First-principles data

HF-dosed m-ZrO2(-111), initially clean, at an uptake of 10.5 HF nm⁻², reaction HF(g) → HF(surface, split or whole), 1.33 nm² surface cell | r2SCAN+rVV10 (remark: not checked against measurements; a rebuilt layer, which a real surface needn't reach) | average reaction energy from zero to this coverage -1.54 eV | average reaction energy from 6.8 per nm² to this coverage -0.99 eV
amorphous indium gallium zinc oxide with an atomic ratio of In:Ga:Zn = 4:2:3, Zn atom (with a share of the trapped electrons; neighbours O at 1.86, 2.00 and 2.21 Å; nearest metal In at 2.60 Å; 1.64 Å from the defect) at an O vacancy holding one H (charge -1; as H on metal; the missing O was bonded to 1 In, 1 Ga and 2 Zn; nearest metals Zn at 1.6 Å, In at 2.0 Å, In at 2.2 Å, Zn at 2.3 Å and Ga at 3.0 Å) | r2SCAN ΔSCF (remark: not checked against measurements; a learned potential made the glass; it may ionize in a larger cell; metals trap two of the electrons, and in HSE06 such forms are almost never as stable as charge +1; without the cell's charged background, about 0.2 eV higher per unit of positive charge) | XPS chemical shift ΔEb of the Zn 2p level relative to its mean in the defect-free film 0.18 eV
beta-silicon nitride, Mg-C pair (Mg_Si–C_Si), charge 0, C1 symmetry, local vibrational mode: the highest of 4 found about its light atoms, mainly a stretch of N-C | HSE06 at r2SCAN's lattice (remark: further local modes may be missing) | harmonic wavenumber 1480 1/cm
dissociation step *AlH(CH3) → *AlH + *CH3 on the (110) facet of NiAl terminated by both Al and Ni | rev-vdW-DF2 (remark: this method puts whole depositions too far uphill) | reaction energy relative to isolated adsorbed species, without coadsorbate interactions 0.83 eV